Computed values

NbSi3CGe3 [Pmm2]
functional: PET-MAD-S 1.6 (machine-learned potential)
compression modulus: 102 GPa